Crystal	Space group	Functional	Result
Pd4PtInP	P4/mmm	phonons alone in PBEsol, at 300 K	electron MFP at 300 K 25.1 nm
Mg4HfAl3B4	No. 156	r²SCAN	formation energy per atom -0.25 eV/atom